Computed values

* Si₂Ge≡Si• defect at a HfO2/SiO2 dielectric on Si0.75Ge0.25(001) pseudomorphic to Si, 0.4 Å into the Si0.75Ge0.25 from interface 1, the upper (001) face of Si0.75Ge0.25 against SiO2, total charge 0, reaction: among the atoms of Si• + HF, a step that breaks Ge-Si, Hf-F and O-H and forms Si-F and Si-H: RPBE (remark: one path at one site in one model; a more direct path may be much lower; not checked against measurements) energy of the transition state relative to the neutral dangling bond alone and HF in the gas 1.18 eV
* O₂Si-back-bonded Si dangling bond near the SiO2/Si(001) interface of model 2, 0.9 Å into the amorphous SiO2 from interface 1, total charge 0, reaction: Si• + HF → Si-F + H: HISS (remark: one path at one site in one model; a route with other bond changes is lower; the released atom ends up bonded, not free; an end point may not be fully relaxed; more than one step, with one saddle converged; not checked against measurements) energy of the transition state relative to the neutral dangling bond alone and HF in the gas 0.93 eV